Calculated properties

compound	case	method	remark	shift of the vacuum level from the unmodified surface (against the potential deep in the slab) [eV]
initially bare tetragonal SrTiO3(001), TiO2-ended, after replacing 5.0 O per nm² by S	1.21 nm² cell	rev-vdW-DF2//r2SCAN+rVV10	a rebuilt layer, which a real surface needn't reach	0.73
GaN(0001) with three F for every four top Ga atoms, after adsorption of 5.7 HF per nm²	1.05 nm² cell	RPBE//r2SCAN+rVV10	a rebuilt layer, which a real surface needn't reach; the polar slab has an unscreened field	-0.53
Ge(110), with one H on each top Ge atom, after adsorbing 8.8 O per nm²	1.36 nm² cell	HSE06//r2SCAN+rVV10	r2SCAN+rVV10 missed its lab check on level shifts	1.55